Computed values

When niobium rhenium molybdenum selenide (NbReMo$_2$Se$_8$) in Imm2, orthorhombic is calculated with PET-OMAD-S (machine-learned potential) (remark: doubtful: it includes the strain energy of another functional's geometry), the E$_f$ is -0.69 eV atom⁻¹. We ran AM05 on HfZrO4 in R-3m (remark: doubtful: it includes the strain energy of another functional's geometry) and found that its E$_f$ is -3.40 eV atom⁻¹. When lead germanide (PbGe$_3$) in P3m1, trigonal is calculated with GGA-PBE, the E$_f$ is 0.20 eV atom⁻¹. We ran PBE+D3(BJ) on molybdenum rhenium selenide (MoReSe$_4$) in P-6m2, hexagonal and found that its E$_f$ is -0.38 eV atom⁻¹. We ran rev-vdW-DF2 on HgSnSeTe in P-6m2 and found that its E$_f$ is -0.05 eV atom⁻¹. When ScVPt2 in Amm2 is calculated with AM05 (remark: doubtful: it includes the strain energy of another functional's geometry), the E$_f$ is -0.70 eV atom⁻¹. When the Li-Y-Pd-Zn compound LiY$_3$Pd$_2$Zn$_2$ in R-3m, rhombohedral is calculated with revPBE, the E$_f$ is -0.36 eV atom⁻¹. When NbTa2ReSe8 in P3m1 is calculated with rev-vdW-DF2, the E$_f$ is -0.65 eV atom⁻¹. When the Sn-Al compound SnAl$_4$ in R-3m, rhombohedral is calculated with PBE+D3(BJ) (remark: doubtful: it includes the strain energy of another functional's geometry), the E$_f$ is 0.15 eV atom⁻¹. We ran LDA on Cd$_2$BiAsS$_6$ in P-31m, trigonal (remark: doubtful: it includes the strain energy of another functional's geometry) and found that its E$_f$ is -0.27 eV atom⁻¹. When cubic perovskite SrNbO$_3$ is calculated with MACE-MPA-0 (machine-learned potential), the E$_f$ is -2.91 eV atom⁻¹. We ran GGA-PBE on Li2TaNbO6 in R3 (remark: doubtful: it includes the strain energy of another functional's geometry) and found that its E$_f$ is -2.61 eV atom⁻¹.